BaP₂Zr in R3̄m, No. 166; PET-OMat-S (machine-learned potential); lowest optical phonon at the zone centre (negative if imaginary): 93.82 cm⁻¹